Gd₂VZnAs₂O₂ [P-4m2] / r²SCAN / μ_0M 0.25 T / spin polarization ratio at the Fermi level 77 %
Ni₆Ga₂N [P4/mmm] / r²SCAN / μ_0M 0.032 T / spin polarization ratio at the Fermi level -15 %
Mn2MoO6 [P42/mnm] / r2SCAN+U / μ_0M 1.00 T / spin polarization ratio at the Fermi level 100 %
Fe₃Si [I4/mmm] / r²SCAN / μ_0M 1.87 T / spin polarization ratio at the Fermi level -25 %; vs experimental value: Fe3Si (Fm-3m): saturation magnetisation 1.24 T
CrNi6Sb [P4/mmm] / r²SCAN / μ_0M 0.36 T / spin polarization ratio at the Fermi level 35 %
NiPt5Al2 [Pbam] / r²SCAN / μ_0M 0.14 T / spin polarization ratio at the Fermi level -29 %
Rb₂CrBrCl₃ [Aea2] / r2SCAN+U+rVV10 / μ_0M 0.23 T; vs experimental value: Rb2CrBrCl3 (phase not stated): saturation magnetisation 0.225 T
ordered CoAs₀.₅P₀.₅ [P2₁/m] / r²SCAN / μ_0M 0.15 T / spin polarization ratio at the Fermi level 48 %